First-principles data

In2CrPuO8 (Cmmm) | r2SCAN+U | enthalpy of formation: -2.11 eV atom⁻¹
Ag2ZnP2S6 (C2/c) | r2SCAN+rVV10 | enthalpy of formation: -0.39 eV atom⁻¹
Ni₂ZrSi (#63) | DFT (r2SCAN) | enthalpy of formation: -0.74 eV atom⁻¹
Cd₂SnGeAs₄ (#121) | r2SCAN+rVV10 | enthalpy of formation: -0.11 eV atom⁻¹
CsNaLiH₃ (#63) | DFT (r2SCAN) | enthalpy of formation: -0.31 eV atom⁻¹
Cs₂MgU₂Te₆ (#12) | r2SCAN+rVV10 | enthalpy of formation: -1.12 eV atom⁻¹
Cs₂CaZn₂S₄ (#12) | r2SCAN+rVV10 | enthalpy of formation: -1.50 eV atom⁻¹
Sr₂Rh₃PdGe₄ (#115) | DFT (r2SCAN) | enthalpy of formation: -0.72 eV atom⁻¹
Rb₃Tl₂InI₆ (#12) | r2SCAN+rVV10 | enthalpy of formation: -1.16 eV atom⁻¹
Sr2NBr (P63/mmc) | r2SCAN+rVV10 | enthalpy of formation: -1.56 eV atom⁻¹
C₁₀S₂Cl₆ (#7) | r2SCAN+rVV10 | enthalpy of formation: -0.01 eV atom⁻¹
Zr₂VCo₃ (#194) | DFT (r2SCAN) | enthalpy of formation: -0.20 eV atom⁻¹
Na₂MnGeBr₆ (#146) | r2SCAN+U+rVV10 | enthalpy of formation: -1.23 eV atom⁻¹
Nb₇Rh (#166) | DFT (r2SCAN) | enthalpy of formation: -0.16 eV atom⁻¹
Ca₆Te₅ (#12) | r2SCAN+rVV10 | enthalpy of formation: -1.68 eV atom⁻¹
TiNb₂Mn (#139) | DFT (r2SCAN) | enthalpy of formation: 0.03 eV atom⁻¹